First-principles data

| Compound | Space group | Functional | ε_1 at 633 nm | Imaginary permittivity ε″ at 633 nm |
|---|---|---|---|---|
| orthorhombic RhPd5Al6 | #65 | r2SCAN meta-GGA | -6.7 | 2.8 |
| tetragonal Y2NiAg | #123 | r2SCAN meta-GGA | -1.8 | 8.5 |
| tetragonal La2ZrIr3Ge4 | #115 | r2SCAN meta-GGA | 2.0 | 13 |
| tetragonal MgGa2Sn | #123 | r2SCAN meta-GGA | -39 | 20 |
| Mg3Au | P63cm | r2SCAN meta-GGA | -15 | 23 |
| Sc2MgRh4Al | P4/mmm | r2SCAN meta-GGA | -7.6 | 14 |
| monoclinic RbK2SnSb3 | #8 | r²SCAN+rVV10 | 12 | 5.6 |
| Ir3Sn2Ge2 | C2/m | r2SCAN meta-GGA | 1.2 | 15 |